1. tetragonal TiFe$_2$Zn (P4/mmm), on the lattice of TiFe2Cd: HSE06 (remark: doubtful) theoretical electronic band gap 0.00 eV